First-principles data

## trigonal LaMnSbO$_{6}$ in #149, (11$\bar{2}$0) facet, thickness t = 10.2 Å
r²SCAN+rVV10 results
ionization energy: 6.4 eV

## alpha-PbO2-type MgF$_{2}$, (010) facet, thickness t = 5.6 Å
sX-LDA results
ionization energy: 11.0 eV

## LaSeCl in Pnma, (100) surface, 7.5 Å film
GGA-PBEsol results
ionization energy: 5.6 eV

## layered perovskite K$_{2}$ZnF$_{4}$, (001) facet, thickness t = 13.0 Å
HISS results
ionization energy: 7.7 eV

## monoclinic ordered PtS$_{1.5}$Se$_{0.5}$ in #12, two-dimensional structure, 1 layer thick
DFT-LDA results
ionization energy: 6.3 eV

## AuAsTe in Pnma, (010) surface, 9.0 Å film
GGA-PBEsol results
ionization energy: 4.8 eV

## rhombohedral ordered ZnS$_{0.5}$Te$_{0.5}$ in #160, (11$\bar{2}$0) facet, thickness t = 8.1 Å
r²SCAN results
ionization energy: 5.7 eV

## monoclinic ordered Zr$_{0.5}$Ti$_{0.5}$Se$_{2}$ in #12, two-dimensional structure, 1 layer thick
HSE06+D3(BJ) results
remark: doubtful: this k-mesh is coarse for a metal
ionization energy: 5.8 eV

## Ga2AlAs3 in C2, (100) surface, 12.0 Å film
HSE results
ionization energy: 5.5 eV

## orthorhombic calcium platinum hydride CaPtH₄ in Immm, #71, (100) facet, 7.7 Å thin film
GGA-PBEsol results
ionization energy: 5.2 eV

## HgGaTeI in P3m1, sheet, 1 layer
HSEsol results
remark: doubtful
ionization energy: 6.0 eV

## tetragonal ordered AlP$_{0.25}$As$_{0.5}$Sb$_{0.25}$ in #121, (100) facet, thickness t = 11.5 Å
GGA-PBEsol results
ionization energy: 5.0 eV

## Cu2SnCl6, Pd substituting for Cu in a sheet, 1 in 8
HSE12s results
remark: doubtful
ionization energy: 6.5 eV

## cubic Mg$_{6}$Bi$_{2}$N in #225, (111) facet, thickness t = 10.4 Å
GGA-PBEsol results
ionization energy: 3.2 eV

## triclinic Mg$_{2}$CuAs$_{2}$O$_{8}$ in #2, (001) facet, thickness t = 18.6 Å
HISS results
ionization energy: 9.6 eV

## monoclinic ScSbO$_{4}$ in #14, (001) facet, thickness t = 10.5 Å
DFT-LDA results
ionization energy: 6.9 eV

## orthorhombic TlHgCl$_{3}$ in #62, (010) facet, thickness t = 8.6 Å
r²SCAN results
ionization energy: 6.9 eV

## rhombohedral TiCl$_{2}$ in #160, two-dimensional structure, 3-layer-thick film
TASK results
ionization energy: 4.2 eV

## monoclinic Cu$_{2}$HgGeS$_{3}$Se in #8, (010) facet, thickness t = 11.7 Å
HSE results
ionization energy: 6.2 eV

## monoclinic Ba$_{3}$Mg$_{2}$As$_{4}$ in #12, (010) facet, thickness t = 4.5 Å
r²SCAN results
ionization energy: 2.7 eV

## ScAg2InO4 in P-3m1, (10-10) surface, 11.2 Å film
HSE12s results
ionization energy: 6.2 eV

## InSbTe2 in R3m, (11-20) surface, 10.7 Å film
sX-LDA results
ionization energy: 4.4 eV

## monoclinic ZrPt$_{2}$Se$_{5}$Te in #8, two-dimensional structure, 3-layer-thick film
optB88-vdW results
remark: doubtful
ionization energy: 5.0 eV

## rhombohedral CsRbAuCl in #160, (11$\bar{2}$0) facet, thickness t = 7.2 Å
GGA-PBEsol results
ionization energy: 4.6 eV